DFT results

Crystal; Symmetry; Method; Result
LaPdZnGa2; I-4m2; r2SCAN; "ρ_calc 7.626 g/cc; average nearest-neighbor distance ⟨d_NN⟩ 2.693 Å; lattice parameter a 4.376 Å; lattice constant c 10.24 Å; Pd-site bond length averaged over the 4 nearest neighbours 2.546 Å"
CN₄Nb₃Ta₂; #156; r2SCAN; "ρ_calc 10.75 g/cc; average nearest-neighbor distance ⟨d_NN⟩ 2.217 Å; lattice parameter a 2.966 Å; lattice constant c 14.37 Å; Nb-site bond length averaged over the 6 nearest neighbours 2.243 Å"
AlAs₂B₅P₄; #156; r2SCAN; "ρ_calc 3.590 g/cc; average nearest-neighbor distance ⟨d_NN⟩ 1.971 Å; lattice parameter a 3.357 Å; lattice constant c 16.81 Å; B-site bond length averaged over the 4 nearest neighbours 1.990 Å"
CoFeGeV; #216; PBEsol; "ρ_calc 8.662 g/cc; average nearest-neighbor distance ⟨d_NN⟩ 2.457 Å; lattice parameter a 5.675 Å; Ge-site bond length averaged over the 8 nearest neighbours 2.457 Å"